First-principles data

ScTiSnN (P6_3mc) by r2SCAN → ρλ along the worst axis 33.1 ×10⁻¹⁶ Ω m²
CaRh3O4 (Pm-3n) by r2SCAN → ħω_p 3.55 eV, vF,rms 3.33 ×10⁵ m/s, product of resistivity and mean free path 16.3 ×10⁻¹⁶ Ω m², spin polarisation of the current 10 %
Bi3In3Se8 (R-3m) by r²SCAN+rVV10 → bulk modulus B 52 GPa
Sr2NiRuZn6 (R-3m) by r2SCAN → electronic density of states at the Fermi level N(EF) 0.39 per eV per atom
V5Mn3 (P4/mmm) by r2SCAN → logarithmic derivative of the magnetic moment with respect to volume 6.23, incompressibility K 71.5 GPa
La3Co2In7 (Cmmm) by r2SCAN → NN Co–In separation 2.55 Å, NN La–In separation 3.28 Å
Ti3RuIr2 (P4/mmm) by r2SCAN → Ti 3d partial density of states at the Fermi level per eV per Ti atom 0.83, Ru 4d partial density of states at the Fermi level per eV per Ru atom 0.21, Ir 5d partial density of states at the Fermi level per eV per Ir atom 0.42
AgNiTe2 (R-3m) by r2SCAN → CIELAB lightness L* 77, CIE 1976 a* coordinate 7, color parameter b* 5, CIELAB chroma C* 8